When CdTaNbO6 (Cm) is calculated with MS-PBEl, the energy of mixing from CdTa2O6 and CdNb2O6 in the C2/m structure is -0.172 meV/atom.